freestanding anatase (I41/amd) TiO2 (112) slab with 6 cation layers, pristine surface / r2SCAN on r2SCAN+rVV10 geometries (remark: not checked against measurements; these methods wrongly put other TiO2 phases below rutile) / energy relative to the bulk rutile (P42/mnm) phase: 257.5 meV per cation / energy of the crystal that it was cut from relative to the bulk rutile (P42/mnm) phase: -42.5 meV per cation